Simulation summary

Task: estimate the GGA-PBEsol result for Y5CSe4 [I4/m] (remark: without LO-TO splitting).
Answer: ω$_{max}$(Γ) 414 cm⁻¹

Q: What does HSE give for PdAgF$_{4}$ [No. 12] (remark: without LO-TO splitting)?
A: The ω$_{max}$(Γ) is 548 cm⁻¹.

Task: estimate the MACE-MPA-0 (machine-learned potential) result for Y3AlTe6 [R-3] (remark: without LO-TO splitting).
Answer: ω$_{max}$(Γ) 211 cm⁻¹

Q: What does GGA-PBEsol give for BaSrPb$_{2}$Se$_{4}$ [No. 10] (remark: without LO-TO splitting)?
A: The ω$_{max}$(Γ) is 147 cm⁻¹.

Task: estimate the GGA-PBEsol result for MgCdO$_{2}$ [No. 129] (remark: without LO-TO splitting).
Answer: ω$_{max}$(Γ) 552 cm⁻¹

Task: estimate the GGA-PBEsol result for NaBaVF$_{6}$ [No. 149] (remark: without LO-TO splitting).
Answer: ω$_{max}$(Γ) 518 cm⁻¹

Q: What does PET-OMat-S (machine-learned potential) give for HfFeAuSi$_{2}$ [No. 119] (remark: without LO-TO splitting)?
A: The ω$_{max}$(Γ) is 525 cm⁻¹.

Task: estimate the GGA-PBEsol result for Sc2Rh4Cu2B [I4/mmm] (remark: without LO-TO splitting).
Answer: ω$_{max}$(Γ) 623 cm⁻¹

Task: estimate the SevenNet-l3i5 (machine-learned potential) result for TiV$_{5}$C$_{4}$ [No. 83] (remark: without LO-TO splitting).
Answer: ω$_{max}$(Γ) 614 cm⁻¹

Q: What does GGA-PBEsol give for CaNiSi$_{2}$ [No. 63] (remark: without LO-TO splitting)?
A: The ω$_{max}$(Γ) is 430 cm⁻¹.

Task: estimate the PET-OMat-S (machine-learned potential) result for NbCo$_{4}$Ge$_{3}$ [No. 139] (remark: without LO-TO splitting).
Answer: ω$_{max}$(Γ) 260 cm⁻¹

Q: What does r²SCAN+D3(BJ) give for C6HBr2N3O6 [C2] (at 3 GPa) (remark: without LO-TO splitting)?
A: The ω$_{max}$(Γ) is 3255 cm⁻¹.

Q: What does SevenNet-l3i5 (machine-learned potential) give for AcCuTeO6 [P312] (remark: without LO-TO splitting)?
A: The ω$_{max}$(Γ) is 646 cm⁻¹.

Q: What does SevenNet-0 (machine-learned potential) give for Ca$_{2}$AlBiO$_{6}$ [No. 87] (remark: without LO-TO splitting)?
A: The ω$_{max}$(Γ) is 667 cm⁻¹.

Q: What does PET-OMat-S (machine-learned potential) give for SrVAlS$_{4}$ [No. 125] (remark: without LO-TO splitting)?
A: The ω$_{max}$(Γ) is 466 cm⁻¹.

Q: What does PET-OMat-S (machine-learned potential) give for Pd$_{12}$AuGe$_{3}$ [No. 123] (remark: without LO-TO splitting)?
A: The ω$_{max}$(Γ) is 209 cm⁻¹.